DFT results

HfZrO4 in Pc, +1.5% biaxial strain in the (100) plane by rev-vdW-DF2 => theoretical direct band gap 4.175 eV
rhombohedral ordered In$_{0.4}$Al$_{0.6}$P$_{0.6}$As$_{0.4}$ in R3m, No. 160, under biaxial strain of +2.4% in the (0001) plane by HSE06+D3(BJ) => theoretical direct band gap 2.045 eV
trigonal ordered GaTe$_{0.375}$Se$_{0.375}$S$_{0.25}$ in P3m1, No. 156 by r2SCAN+D4 => theoretical direct band gap 0.596 eV
PbF2 in Fm-3m by HSE06 => theoretical direct band gap 5.745 eV; vs measured: band gap = 5.0 eV (CaF2 type, approximate)